Computed values

Task: estimate the r²SCAN+rVV10 result for the cubic Fe4N (100)/monoclinic Gd3BiO3 (100) interface.
Answer: minimum interfacial distance 1.90 Å and interfacial dipole shift 1.46 eV

Q: What does r²SCAN+rVV10 give for the bcc K (110)/InSe (0001) (P63/mmc) interface?
A: The minimum interfacial distance is 3.13 Å and the interfacial dipole shift is -2.18 eV.

Task: estimate the r²SCAN+rVV10 result for the fcc Ag (111)/orthorhombic Ge2ON2 (100) interface.
Answer: minimum interfacial distance 2.20 Å and interfacial dipole shift -4.08 eV

Task: estimate the r²SCAN+rVV10 result for the orthorhombic ScSi (010)/rhombohedral Ti8C5 (01-12) interface.
Answer: minimum interfacial distance 1.93 Å

Q: What does r²SCAN+rVV10 give for the hexagonal Zr (10-11)/triclinic In4Sn3O12 (01-1) interface?
A: The minimum interfacial distance is 2.00 Å and the interfacial dipole shift is -1.38 eV.

Q: What does r²SCAN+rVV10 give for the bcc Ta (110)/δ-ZnCl2 (110) interface, fit 3?
A: The minimum interfacial distance is 2.50 Å and the interfacial dipole shift is -0.487 eV.

Q: What does r²SCAN+rVV10 give for the cubic CoAl (110)/orthorhombic Ca3SiO (100) interface?
A: The minimum interfacial distance is 2.65 Å and the interfacial dipole shift is 2.68 eV.

Q: What does r²SCAN+rVV10 give for the fcc Ag (111)/tetragonal Tb2O2Te (101) interface, fit 4?
A: The minimum interfacial distance is 2.61 Å and the interfacial dipole shift is 1.99 eV.

Q: What does r²SCAN+rVV10 give for the monoclinic BiVO4 (110)/cubic Si (111) interface?
A: The minimum interfacial distance is 1.66 Å.

Q: What does r²SCAN+rVV10 give for the C15 YRh2 (111)/trigonal La2O3 (0001) interface?
A: The minimum interfacial distance is 2.11 Å and the interfacial dipole shift is 0.786 eV.

Task: estimate the r²SCAN+rVV10 result for the fcc Al (111)/tetragonal La2Pd2O5 (110) interface.
Answer: minimum interfacial distance 1.80 Å and interfacial dipole shift 1.24 eV

Task: estimate the r²SCAN+rVV10 result for the monoclinic TaSe3 (10-1)/orthorhombic LaAsTe (100) interface.
Answer: minimum interfacial distance 3.09 Å and interfacial dipole shift 2.57 eV

Task: estimate the r²SCAN+rVV10 result for the AlB2-type YSi2 (10-11)/cubic Si (110) interface.
Answer: minimum interfacial distance 2.32 Å and interfacial dipole shift -0.901 eV

Q: What does r²SCAN+rVV10 give for the cubic YSe (100)/SiO2 (110) (I-42d) interface?
A: The minimum interfacial distance is 2.04 Å.

Q: What does r²SCAN+rVV10 give for the NiAs-type RhTe (10-10)/monoclinic ScAl3N4 (010) [wurtzite (11-20)] interface?
A: The minimum interfacial distance is 2.13 Å and the interfacial dipole shift is 1.13 eV.

Task: estimate the r²SCAN+rVV10 result for the cubic Ir (110)/perovskite YScO3 (100) interface.
Answer: minimum interfacial distance 2.01 Å and interfacial dipole shift 1.11 eV

Q: What does r²SCAN+rVV10 give for the orthorhombic Ta5B6 (010)/tetragonal MoO2 (100) interface?
A: The minimum interfacial distance is 1.36 Å.

Task: estimate the r²SCAN+rVV10 result for P42/mnm MoO2(100) on Pnma NdScO3(001).
Answer: minimum interfacial distance 1.82 Å and interfacial dipole shift 1.91 eV

Q: What does r²SCAN+rVV10 give for the tetragonal YSi2 (001)/pyrite-type RuSe2 (100) interface?
A: The minimum interfacial distance is 2.32 Å and the interfacial dipole shift is 0.189 eV.

Q: What does r²SCAN+rVV10 give for the fcc Cu (111)/SnSe (100) (Pnma) interface?
A: The minimum interfacial distance is 2.54 Å and the interfacial dipole shift is 0.784 eV.

Q: What does r²SCAN+rVV10 give for Fm-3m Ag(110) on Pnma Ca3SiO(100)?
A: The minimum interfacial distance is 2.39 Å and the interfacial dipole shift is 2.22 eV.

Task: estimate the r²SCAN+rVV10 result for the NaTl-type LiGa (110)/tetragonal HfO2 (100) interface.
Answer: minimum interfacial distance 1.81 Å and interfacial dipole shift 1.16 eV

Q: What does r²SCAN+rVV10 give for the tetragonal Mo3B2 (100)/cubic Si (100) interface?
A: The minimum interfacial distance is 2.00 Å and the interfacial dipole shift is -0.859 eV.

Q: What does r²SCAN+rVV10 give for Pnma TiSi(001) on P63mc CdS(11-20)?
A: The minimum interfacial distance is 2.27 Å and the interfacial dipole shift is -0.401 eV.